Simulation summary

Compound & Symmetry & Functional & Near-Fermi-level density of states (DOS, window half-width ≈ 0.2 eV) [states/eV per atom] & Spin polarization ratio near the Fermi energy [%] & Largest atomic spin magnetic moment [μ_B] \\
\hline
cubic ScCo$_{2}$ & Fd$\bar{3}$m, cubic & PBE & 1.118 & -47.81 & 1.087 \\